DFT results

[PBEsol] AgIn2PSe2 in I-4m2, -1% biaxial strain in the (001) plane: frequency of the lowest Γ-point optical mode (negative values denote imaginary frequencies) = 30.17 1/cm
[r2SCAN+rVV10] hexagonal NaSnN in P6_3mc: formation energy = -0.28 eV atom⁻¹
[vdW-DF3-opt1] orthorhombic CaLaCoCu in Amm2 (remark: doubtful): average electron speed at the Fermi level = 3.114 10⁵ m/s
[PBEsol] orthorhombic TaIr in Pnma: intrinsic resistivity at 300 K = 51.2 μΩ cm